GGA-PBE gives ordered Sn₀.₂₅Si₀.₂₅Ge₀.₅O₂ in P-1 an electron band mass of 0.24 m0.
GGA-PBEsol gives ordered BaHf₀.₅Zr₀.₅S₃ in P2₁/c an electron band mass of 0.27 m0.
GGA-PBEsol predicts that Al5InGa2P2As6 in Pm (remark: doubtful) has an electron band mass of 0.34 m0.
r²SCAN gives CdAl₂Se₄ in C2 an electron band mass of 0.21 m0.
GGA-PBEsol predicts that ordered Sn₀.₇₅Ge₀.₂₅S₁.₅Se₀.₅ in P1 has an electron band mass of 0.28 m0.
PBE+D3 predicts that Ga3Al5Sb7As in P1 has an electron band mass of 0.04 m0.
PBE+D3(BJ) predicts that a sheet of BiSb3Se2Te4 in Cm (1 layer) has an electron band mass of 0.10 m0.
GGA-PBE predicts that MoSeTe in P6₃mc has an electron band mass of 0.53 m0.
LDA predicts that HfGeO₄ in P2₁/m has an electron band mass of 0.50 m0.
GGA-PBE gives a sheet of WMo3S8 in Cm (1 layer) an electron band mass of 0.40 m0.
GGA-PBEsol predicts that RbAlO2 in Pna21 has an electron band mass of 0.38 m0.
r²SCAN gives Zn3CdO4 in P-43m an electron band mass of 0.13 m0.